First-principles data

NbN (space group Fm-3m) (stretched equally in all directions within (110), thickness unconstrained) was studied in DFT (r2SCAN) (remark: in r2SCAN the structure is unstable, or nearly so, even before it's strained), where its relative volume change at 8% biaxial strain equals 8.1 %, its relative volume change at 10% biaxial strain equals 10.0 %, its relative volume change at 12% biaxial strain equals 12.6 %, its relative volume change at 14% biaxial strain equals 15.6 %, its relative volume change at 16% biaxial strain equals 18.8 % and its relative volume change at 18% biaxial strain equals 22.3 %. Within DFT (r2SCAN), ZrO2 (space group Pca21) (polar orthorhombic structure, axes b < c < a, in tension along [001], other stresses relaxed) is found to have a volumetric strain at a tensile strain of 8.8% of 4.1 % and a volumetric strain at a tensile strain of 10% of 3.9 %. Co (space group P63/mmc) (relaxed [0001] tensile loading at a fixed hydrostatic pressure of 4 GPa, with the pressurized crystal as the stress and strain reference) was studied in DFT-PBEsol, where its volumetric strain at a tensile strain of 1% equals 0.6 %, its volumetric strain at a tensile strain of 2.5% equals 1.4 %, its volumetric strain at a tensile strain of 5% equals 3.0 %, its volumetric strain at a tensile strain of 7.5% equals 4.6 % and its volumetric strain at a tensile strain of 10% equals 6.4 %.